Calculated properties

Th3Tl5 in Cmcm, +0.5% biaxial strain in the (001) plane
functional: DFT (r2SCAN)
d$_{max}$ from Th to its first coordination shell: 3.635 angstrom
relative change in the (001) interplanar spacing: -0.418 %

B$_{2}$C$_{3}$Th$_{3}$ in P2/m, +2% uniaxial strain along [001]
functional: DFT (r2SCAN)
d$_{max}$ from Th to its first coordination shell: 3.093 angstrom
average transverse strain: -0.371 %